When the reaction C6H6N* + H2 → aniline + H* at a full inhibitor layer of aniline (bound by aniline → C6H6N* + ½ H2; 2.0 per nm²) on bare tungsten(110) (cell footprint 1.48 nm², gas pressure set to 10 Pa) is calculated with transition-state theory on optB88-vdW//r²SCAN+rVV10 (remark: r2SCAN+rVV10 missed its lab check on layers' densities and losses; a barrierless path may exist; includes a rearrangement of the surface; the adsorbed molecule has a nearly broken bond; the saddle covers only part of the step), the base-10 logarithm of the per-site net rate in s⁻¹ at 150 °C, assuming no competing reactions is -15.1, the base-10 logarithm of the per-site net rate in s⁻¹ at 250 °C, assuming no competing reactions is -8.5, the base-10 logarithm of the per-site net rate in s⁻¹ at 350 °C, assuming no competing reactions is -5.3 and the base-10 logarithm of the per-site net rate in s⁻¹ at 450 °C, assuming no competing reactions is -3.3. When the band of the O-H stretch of hydrogen-bonded OH bonded to Si (the lower in wavenumber of 2 such; one mode per cell) at the reacting site after the step O-H* + O-Hf(C5H5)(NMe2)2* → (O)2Hf(C5H5)(NMe2)* + HNMe2 (earlier: HfCp(NMe2)3 binds at O-H and loses NMe2 as HNMe2) on amorphous SiO₂ surface carrying 4.1 × 10¹⁴ OH/cm² (1.5 nm² supercell) is calculated with r²SCAN+rVV10 (remark: not checked against measurements; one small patch, and a learned potential made the glass; the product may have lower forms), the integrated IR absorption intensity per cell, polarised along the surface normal is 350 km/mol. When boron-site carbon (C_B) in h-BN (space group P6₃/mmc) (at the measured lattice, charge 0, spin 1/2, about C3v symmetry, nucleus: N with 3 B at 1.44 to 1.45 Å, 3.24 Å from the atom with the most spin) is calculated with r²SCAN on HSE06 geometries, the ¹⁴N nuclear quadrupole coupling constant is -0.02 MHz and the N↑ − N↓ in the atom's Voronoi cell is 0.004 electrons. When a C atom (bonded to 2 F and C, and to Si of the surface; one of 2 alike) of intact adsorbed hexafluorobutadiene on pristine p(2×2)-reconstructed Si(100) with buckled dimers (surface coverage 0.85 nm⁻²) is calculated with HSE06 ΔSCF on r²SCAN+rVV10 geometries (remark: not checked against measurements), the C 1s core-electron binding energy shift (ΔCEBE) relative to C bound to 2 F and C in an isolated C₄F₆ molecule is -3.09 eV. When the reaction O-H* + Ru(dmbd)(CO)3 → O-Ru(CO)3(dmbd·H)* (Ru(dmbd)(CO)3 = tricarbonyl(2,3-dimethylbutadiene)ruthenium) on β-Si₃N₄(0001) with surface group densities of 6.0 nm⁻² (OH) and 6.0 nm⁻² (NH) (1.50 nm² surface unit cell) is calculated with HSE06-D3(BJ)//r²SCAN+rVV10 (remark: r2SCAN+rVV10 missed its lab check on barriers; the saddle may be that of another motion; the slab has a lower form), the Ea from the adsorbed state is 1.26 eV and the apparent barrier (transition state vs. separated reactants) is 0.58 eV. We ran r²SCAN on Ir (space group Fm3̄m) (uniaxial strain ⊥ (100), zero transverse strain) (remark: past the first instability in r2SCAN) and found that its length of the most stretched Ir–Ir bond at 12% tensile strain is 2.885 Å, its length of the most stretched Ir–Ir bond at 15% tensile strain is 2.929 Å, its length of the most stretched Ir–Ir bond at 18% tensile strain is 2.972 Å, its length of the most stretched Ir–Ir bond at 21% tensile strain is 3.017 Å, its length of the most stretched Ir–Ir bond at 24% tensile strain is 3.061 Å and its length of the most stretched Ir–Ir bond at 27% tensile strain is 3.106 Å. When a Zn atom (bonded to 3 O and 1 H; to 4 O without the defect; 1.72 Å from the defect) at an O vacancy holding one H (charge -1; as H on metal; the missing O was bonded to 1 In, 1 Ga and 1 Zn; nearest metals In at 1.7 Å, In at 2.0 Å, In at 2.3 Å, Zn at 2.3 Å and Zn at 3.7 Å) in In-Ga-Zn oxide (amorphous, 5:1:6 metal atomic ratio) is calculated with r²SCAN (remark: not checked against measurements; a learned potential made the glass; the structure isn't a minimum in HSE06; metals trap two of the electrons, and in HSE06 such forms are almost never as stable as charge +1; without the cell's charged background, about 0.2 eV higher per unit of positive charge; with the core hole its sign may differ), the initial-state Zn 1s core-level shift (CLS) from the mean Zn binding energy in the defect-free film is 0.50 eV and the initial-state Zn 1s core-level shift (CLS) from the same atom's binding energy in the pristine structure is 0.54 eV. We ran r²SCAN+rVV10//rev-vdW-DF2 on HN(CH3)2 adsorbed on Ni-terminated δ-Ni2Si(100) (axes b < a < c) (remark: the same calculation in rev-vdW-DF2 missed its lab check on binding energies) and found that its Gibbs adsorption energy within the harmonic approximation at 200 °C and 10 Pa is -0.41 eV, its Gibbs adsorption energy within the harmonic approximation at 300 °C and 10 Pa is -0.16 eV and its Gibbs adsorption energy within the harmonic approximation at 400 °C and 10 Pa is 0.08 eV. We ran B3LYP-D4/C-PCM on the third transition state in the aqueous cleavage of the Si-O bond of Si(OH)3-OH by water (3 further explicit waters, in pure water, associative path; at this point: 2 H transfers) and found that its Si–O distance to the leaving group is 1.799 Å and its imaginary frequency (absolute value) is 671 1/cm. We ran ωB97M-V//r²SCAN+rVV10 on HBr on GaN(0001) with 75% of top Ga sites capped by OH and 25% by H₂O (coverage 0.95 per nm², reacted: split into Br (unbound) and H (on O), 1 Br-H bond opened) (remark: not checked against measurements; the slab has an unscreened polarization field; the surface is metastable, as it has a lower form; other products may be lower) and found that its E_ads for reactive adsorption from the gas phase (negative if exothermic) is -0.89 eV. When H2 adsorbed on clean RuO₂(110) surface (1.18 nm² surface unit cell) is calculated with transition-state theory on r²SCAN+rVV10 (remark: r2SCAN+rVV10's magnetism here may be an artefact), the activation energy of non-dissociative desorption at 250 °C (Arrhenius) is 0.38 eV, the log10 of the frequency factor for molecular desorption in s⁻¹ at 250 °C is 15.1, the log10 of the rate constant for non-dissociative desorption in s⁻¹ at 150 °C is 10.6, the log10 of the rate constant for non-dissociative desorption in s⁻¹ at 250 °C is 11.4, the log10 of the rate constant for non-dissociative desorption in s⁻¹ at 350 °C is 12.0 and the log10 of the rate constant for non-dissociative desorption in s⁻¹ at 450 °C is 12.4. When Na on In's site in In3AlAs4 (space group P-43m) (an ordered alloy) is calculated with r²SCAN+rVV10, the Bader charge on Na for defect charge state q = 0 is 0.80 e and the Bader charge on Na for defect charge state q = -2 is 0.79 e. We ran DD-PBE0 on HSE06 geometries on zinc-site ruthenium (Ru_Zn) in wurtzite ZnO (space group P6₃mc) (charge +3, spin 1/2, about Cs symmetry, nucleus: Zn with 4 O at 1.96 to 2.08 Å, 3.42 Å from the atom with the most spin) and found that its zinc-67 nuclear quadrupole coupling constant (NQCC) is 14.7 MHz and its N↑ − N↓ in the atom's Voronoi cell is 0.006 electrons. We ran r²SCAN+SOC + Boltzmann transport with a constant mean free path on Y3Tl5 (space group Cmcm) (r2SCAN structure, axes b < a < c) (remark: the same calculation in r2SCAN missed its lab check) and found that its Hall carrier density at 295 K from the absolute value of the average Hall coefficient is 3.10 ×10²² cm⁻³ and its Hall mobility per nanometre of carrier mean free path (T = 295 K) is 0.725 cm²/Vs. When CH₃CHCH* → CH₃CCH* + H* on the Si-terminated Mo₃Si(110) surface is calculated with optB88-vdW//rev-vdW-DF2 (remark: not checked against measurements), the reaction energy at infinite separation of the adsorbed species is 0.38 eV. When carbon-site silver (Ag_C) in 4H-SiC (4H, hexagonal carbon site, +3 charge state, defect density 1e20 cm⁻³, electron-phonon scattering neglected, isotropic average) is calculated with HSE06 (partly with r²SCAN force constants) + T-matrix and Boltzmann transport (remark: the same calculation in r2SCAN missed its lab check on dopants that give free carriers; the defect's scattering is probably a little low; from a small supercell, whose images affect the defect strongly), the lattice thermal conductivity κL at 200 K is 187 W/mK, the lattice thermal conductivity κL at 400 K is 125 W/mK and the lattice thermal conductivity κL at 600 K is 93.2 W/mK. When Al₃Sc (space group Pm3̄m) (L12 structure, in shear on (111) along [11-2], other stresses relaxed) is calculated with RPBE (remark: the same calculation in r2SCAN missed its lab check), the ideal shear strength τ_max (first peak of true stress vs. strain) is 5.93 GPa. We ran PBEsol + Landauer transport on O solute at the bcc Mo Σ17(530)[001] STGB (interstitial segregant, 3.46 atoms/nm² of boundary) (remark: the same calculation in r2SCAN missed its lab check on pure metals' clean boundaries; the solute changed the boundary's structure; may not be converged) and found that its additional specific resistance due to the solute is 0.22 fΩ m², its area-specific resistance is 1.03 fΩ m², its mean probability of electron backscattering at the interface is 56.0 % and its areal Landauer conductance is 0.5434 ×10¹⁵ S/m². When the band of the bend of OH bonded to two Al and Hf (the higher in wavenumber of 2 such; 2 modes per cell) at the reacting site before the step O-H* + O-HfCl3* → (O)2HfCl2* + HCl (earlier: HfCl4 binds at O-H and loses Cl as HCl) on hydroxylated α-Al₂O₃(0001) surface with 15.3 bridging OH groups per nm² (1.4 nm² supercell) is calculated with r²SCAN+rVV10 (remark: such values missed their lab check in r2SCAN+rVV10), the mean harmonic wavenumber weighted by IR intensity is 1106 1/cm and the harmonic freq. (deuterated, H → D) is 825 1/cm. We ran LDA on a 5-layer stack of WSe2 in AbA BcB CaC BcB CaC stacking (sites lettered from the bottom, anions in capitals) (remark: not checked against measurements; the LDA lacks long-range dispersion) and found that its interlayer binding energy per van der Waals gap is 12.44 meV/Å^2. When a surface Hf atom (bonded to 6 O, and to N of the adsorbate; 3.0 Å below the adsorbate-free surface's top heavy atom) beside the adsorbed product of the step O-H* + Hf(NMe2)4 → O-Hf(NMe2)3* + HNMe2 on amorphous HfO2 with 6.7 OH per nm² (coverage 0.84 per nm²) is calculated with HSE06 ΔSCF on r²SCAN+rVV10 geometries (remark: its lab check passed, but had no case like this; one small patch, and a learned potential made the glass; the product may have lower forms; less sure for a transition metal in a compound), the Hf 4f7/2 CLS relative to the substrate component is 0.56 eV. When the reaction Ta((CH3)3CN)(N(CH3)2)3* → Ta((CH3)3CN)(N(CH3)2)2* + N(CH3)2* on N-terminated ε-TaN(10-11) is calculated with RPBE//rev-vdW-DF2 (remark: the top lies below the separated reactants or products), the forward barrier Ea,fwd, referenced to the adsorbed reactant is -0.06 eV and the transition-state energy relative to the gas-phase reactant is -1.10 eV. We ran scalar-relativistic r²SCAN on an isolated Al⁰–La⁰ atom pair (lowest-lying state found, measured from the free-atom dissociation limit) (remark: not checked against measurements) and found that its interaction energy ΔE_int at 0.25 Å is 7722.8 eV, its interaction energy ΔE_int at 0.3 Å is 5135.4 eV, its interaction energy ΔE_int at 0.35 Å is 3510.6 eV, its interaction energy ΔE_int at 0.4 Å is 2451.6 eV, its interaction energy ΔE_int at 0.45 Å is 1767.5 eV and its interaction energy ΔE_int at 0.5 Å is 1316.2 eV. When a Zn atom (with a share of the trapped electrons; neighbours O at 1.97, 1.98 and 2.12 Å; nearest metal Ga at 2.33 Å; 3.91 Å from the defect) at interstitial H (charge -1; as a hydroxyl; nearest metals In at 2.6 Å, In at 2.6 Å, In at 3.2 Å, Ga at 3.3 Å and Zn at 3.7 Å) in In-Ga-Zn oxide (amorphous, 3:1:1 metal atomic ratio) is calculated with LAK ΔSCF on r²SCAN geometries (remark: not checked against measurements; a learned potential made the glass; metals trap two of the electrons, and in HSE06 such forms are almost never as stable as charge +1; without the cell's charged background, about 0.2 eV higher per unit of positive charge), the Zn 2p chemical shift in binding energy, referenced to the average of all Zn sites in the defect-free film is -0.15 eV. When the splitting of the silicon model compound Si(OH)₃-SiH₃ at the Si-Si bond by the OH⁻ anion in water (associative pathway, 6 additional explicit waters, etchant concentration 1 mol/L) is calculated with ωB97M-V/C-PCM//B3LYP-D4 (remark: this method missed its lab check), the reactant-complex free energy at 25 °C, referenced to the free reactants is -22.3 kJ/mol, the ΔG‡(TS1) vs. separated reactants (Si–O formation + H transfer, 25 °C) is 30.6 kJ/mol, the ΔG of the first intermediate (adduct) vs. separated reactants at 25 °C is 12.8 kJ/mol, the Gibbs free energy of TS2 (Si–Si bond cleavage) relative to the separated reactants at 25 °C is 12.3 kJ/mol, the ΔG of the second intermediate vs. separated reactants (bond broken, new group bound to the center, 25 °C) is -30.1 kJ/mol and the relative Gibbs energy of the third transition state (hydrogen transfer, 25 °C, separated reactants = 0) is -21.3 kJ/mol. We ran LAK on r²SCAN geometries on an O atom (bonded to 1 Ga and 3 Zn; 3.48 Å from the defect) at interstitial H (charge -1; as H on metal; nearest metals Ga at 1.6 Å, Ga at 2.4 Å, Zn at 2.5 Å, Zn at 3.0 Å and In at 3.5 Å) in amorphous In-Ga-Zn oxide (In:Ga:Zn = 2:2:1) (remark: such values missed their lab check; a learned potential made the glass; usually not the lowest form at this charge; includes a lasting rearrangement of the glass; the sign means little, as η is near 1) and found that its oxygen-17 quadrupolar coupling C_Q is -2.91 MHz. When one Mg atom on free-standing graphene with a four-atom hole (one C and its three neighbours) whose 6 rim atoms each carry one H is calculated with RPBE on r²SCAN+rVV10 geometries (remark: not checked against measurements; assumes that the spin changes freely), the cross-layer diffusion barrier starting at the landing site is 0.85 eV. We ran harmonic transition-state theory on r²SCAN+rVV10//rev-vdW-DF2 on the conversion of adsorbed CH₃C(C)CHC(C)CH and adsorbed oxygen into adsorbed CH₃C(C)CHC(C)C and adsorbed OH on Ru(0001) (remark: the same calculation in rev-vdW-DF2 missed its lab check on barriers) and found that its base-10 logarithm of the per-site forward rate constant in s⁻¹ at 200 °C and unit coverages is -5.3, its base-10 logarithm of the per-site forward rate constant in s⁻¹ at 300 °C and unit coverages is -2.1, its base-10 logarithm of the per-site forward rate constant in s⁻¹ at 400 °C and unit coverages is 0.2 and its log10 kb (s⁻¹ per site, unit coverages) at 300 °C is 4.2. We ran optB88-vdW//rev-vdW-DF2 on Mo(N(CH3)2)4 adsorbed on Si-terminated tetragonal MoSi2(112) precovered with 3.6 N(CH3)2 per nm² (1.65 nm² surface supercell) (remark: the same calculation in rev-vdW-DF2 missed its lab check on clean surfaces) and found that its surface binding energy of the adsorbate, Eb (negative if bound) is -0.97 eV. When an In atom (bonded to 6 O; 3.79 Å from the defect) at an O vacancy (charge 0; the missing O was bonded to 1 In, 1 Ga and 1 Zn; nearest metals Ga at 1.5 Å, Zn at 1.6 Å, In at 2.1 Å, In at 3.2 Å and In at 3.4 Å) in amorphous In-Ga-Zn oxide (In:Ga:Zn = 4:2:3) is calculated with r²SCAN (remark: such values missed their lab check, which had only other elements; a learned potential made the glass), the ¹¹⁵In quadrupolar coupling constant C_Q is 136 MHz and the asymmetry parameter of the nuclear quadrupole interaction is 0.59. When an In atom (bonded to 6 O; 3.91 Å from the defect) at an O vacancy (charge +2; the missing O was bonded to 2 In and 1 Ga; nearest metals In at 2.0 Å, In at 2.2 Å, Ga at 2.3 Å, In at 3.6 Å and Zn at 3.8 Å) in amorphous In-Ga-Zn oxide (In:Ga:Zn = 10:1:1) is calculated with r²SCAN (remark: such values missed their lab check, which had only other elements; a learned potential made the glass; includes a lasting rearrangement of the glass), the ¹¹⁵In quadrupolar coupling constant C_Q is -334 MHz and the asymmetry parameter of the nuclear quadrupole interaction is 0.49. We ran DD-RSH-CAM on a tungsten interstitial defect (Wᵢ) in trigonal LiNbO₃ (remark: a lower state may be missing; spin-orbit coupling matters here, and is left out; less sure for a partly filled d or f shell; an unsure finite-size correction; the guest may have taken a host atom's site; this method missed its lab check) and found that its transition level ε(6+/5+) measured from the VBM is 3.89 eV and its transition level ε(6+/5+) measured down from the CBM is 2.40 eV.